Simulation summary

Q: What does r²SCAN give for RbAlPH in #186 (+3% (0001) biaxial strain, out-of-plane dimension fixed) (remark: without LO-TO splitting)?
A: The highest Γ-point phonon frequency is 1678 cm⁻¹.

Q: What does PET-OMAD-S (machine-learned potential) give for CaMgAgAuGa in C2221 (remark: without LO-TO splitting)?
A: The highest Γ-point phonon frequency is 261 cm⁻¹.

Task: estimate the PBEsol result for CuZn$_{2}$AlS$_{4}$ in #121.
Answer: θ$_{D}$ from the mean sound velocity 379.1 K

Task: estimate the vdW-DF3-opt2 result for AgKH$_{2}$ in #160.
Answer: calculated VBM–CBM gap 0.7 eV